- Y2Ir2Sn [C2/c, no. 15]: r2SCAN average Bader volume of Y 15.5 Å³, average Bader volume of Ir 26.6 Å³, average Bader volume of Sn 23.8 Å³
- TlAgO(SeO4) [C2/c]: r2SCAN average Bader volume of Tl 16.8 Å³, average Bader volume of Ag 19.3 Å³, average Bader volume of Se 8.4 Å³, average Bader volume of O 14.7 Å³
- Sc5TeSe4 [Immm]: r2SCAN average Bader volume of Sc 11.8 Å³, average Bader volume of Te 35.4 Å³, average Bader volume of Se 29.8 Å³
- Na5PuO5 [C2/m, no. 12]: r2SCAN+U average Bader volume of Na 8.9 Å³, average Bader volume of Pu 15.2 Å³, average Bader volume of O 18.3 Å³
- Rb2KNiF6 [I4/mmm, no. 139]: r2SCAN+U average Bader volume of Rb 25.9 Å³, average Bader volume of K 17.0 Å³, average Bader volume of Ni 6.9 Å³, average Bader volume of F 15.0 Å³
- Sc3Al4 [Immm, no. 71]: r2SCAN average Bader volume of Sc 13.3 Å³, average Bader volume of Al 23.8 Å³
- Y4PtAg3 [Pmm2, no. 25]: r2SCAN average Bader volume of Y 17.2 Å³, average Bader volume of Pt 32.2 Å³, average Bader volume of Ag 30.3 Å³
- Mn3Ni12Zn [P4/mmm, no. 123]: r2SCAN average Bader volume of Mn 10.0 Å³, average Bader volume of Ni 11.4 Å³, average Bader volume of Zn 10.4 Å³
- Cs2AgCrBr6 [Fm-3m, no. 225]: r2SCAN+U+rVV10 average Bader volume of Cs 36.3 Å³, average Bader volume of Ag 18.9 Å³, average Bader volume of Cr 10.4 Å³, average Bader volume of Br 33.8 Å³
- LaYPd6 [P4/mmm]: r2SCAN average Bader volume of La 18.0 Å³, average Bader volume of Y 13.3 Å³, average Bader volume of Pd 18.6 Å³
- Mg6AuGa2 [P-62m, no. 189]: r2SCAN average Bader volume of Mg 7.4 Å³, average Bader volume of Au 46.1 Å³, average Bader volume of Ga 42.6 Å³
- Rb2MnFeCl6 [Immm]: r2SCAN+U+rVV10 average Bader volume of Rb 26.9 Å³, average Bader volume of Mn 10.9 Å³, average Bader volume of Fe 10.7 Å³, average Bader volume of Cl 28.7 Å³
- HoMnCu4P3 [Pnma, no. 62]: r2SCAN average Bader volume of Ho 15.0 Å³, average Bader volume of Mn 11.1 Å³, average Bader volume of Cu 11.7 Å³, average Bader volume of P 18.2 Å³
- LiLa2AsO6 [C2/m, no. 12]: r2SCAN average Bader volume of Li 2.8 Å³, average Bader volume of La 17.2 Å³, average Bader volume of As 5.6 Å³, average Bader volume of O 11.9 Å³
- Cu2HgI4 [P-42m, no. 111]: r2SCAN+rVV10 average Bader volume of Cu 16.7 Å³, average Bader volume of Hg 27.8 Å³, average Bader volume of I 41.5 Å³
- Hf4ON [I41md, no. 109]: r2SCAN average Bader volume of Hf 17.7 Å³, average Bader volume of O 10.0 Å³, average Bader volume of N 11.4 Å³